Simulation summary

compound	space group	case	theory	remark	result
Ca3Mg2In2(010)	No. 71	10.0 Å film	r2SCAN meta-GGA	-	electronic density of states near the Fermi level (within about 0.2 eV) 0.786 states/eV per atom
CoNi3(100)	No. 44	3.7 Å film	r2SCAN meta-GGA	doubtful	electronic density of states near the Fermi level (within about 0.2 eV) 0.913 states/eV per atom; spin polarization P close to the Fermi level -68.19 %
TiNbRu2	P4/mmm	(110) surface, 4.3 Å film	HSE06 hybrid DFT	doubtful	electronic density of states near the Fermi level (within about 0.2 eV) 0.577 states/eV per atom
NiCu	C2/m	(001) surface, 3.8 Å film	DFT (PBEsol)	-	electronic density of states near the Fermi level (within about 0.2 eV) 1.793 states/eV per atom; spin polarization P close to the Fermi level -52.19 %; maximum atom-resolved spin moment 0.267 Bohr magnetons
Nb2CP MAX phase(11-20)	-	4.9 Å film	DFT (PBEsol)	-	electronic density of states near the Fermi level (within about 0.2 eV) 0.528 states/eV per atom
VMoRu(100)	No. 129	6.0 Å film	r2SCAN+D3(BJ)	-	electronic density of states near the Fermi level (within about 0.2 eV) 0.911 states/eV per atom
TiCoAl2	No. 166	-	WC	-	electronic density of states near the Fermi level (within about 0.2 eV) 1.174 states/eV per atom; ⟨vF⟩ 2.196 10⁵ m/s; spin polarization P close to the Fermi level -33.71 %; maximum atom-resolved spin moment 0.922 Bohr magnetons
Sr2Rh	Fm-3m	-	optB88-vdW	-	electronic density of states near the Fermi level (within about 0.2 eV) 0.908 states/eV per atom; ⟨vF⟩ 3.585 10⁵ m/s
Ta2Se	No. 129	two-dimensional (2D) nanosheet, 2 layers	rVV10	-	electronic density of states near the Fermi level (within about 0.2 eV) 0.751 states/eV per atom
LaNi3Zn2(110)	No. 63	18.4 Å film	vdW-DF3-opt2	-	electronic density of states near the Fermi level (within about 0.2 eV) 0.629 states/eV per atom
WNi2(110)	No. 71	10.6 Å film	DFT (PBEsol)	-	electronic density of states near the Fermi level (within about 0.2 eV) 0.727 states/eV per atom
IrCo4Pt(10-10)	No. 164	9.0 Å film	HSE06 hybrid DFT	-	electronic density of states near the Fermi level (within about 0.2 eV) 0.322 states/eV per atom; spin polarization P close to the Fermi level -12.00 %; maximum atom-resolved spin moment 2.359 Bohr magnetons
Nb2Mo3Si10(001)	No. 69	11.4 Å film	HSE03	-	electronic density of states near the Fermi level (within about 0.2 eV) 0.311 states/eV per atom
Ti5Mo(001)	No. 2	6.6 Å film	r2SCAN+SOC	-	electronic density of states near the Fermi level (within about 0.2 eV) 1.800 states/eV per atom
TiW2(001)	No. 139	14.2 Å film	r2SCAN meta-GGA	-	electronic density of states near the Fermi level (within about 0.2 eV) 1.137 states/eV per atom
Ce2Pd2Pb(100)	No. 127	3.9 Å film	WC	-	electronic density of states near the Fermi level (within about 0.2 eV) 5.109 states/eV per atom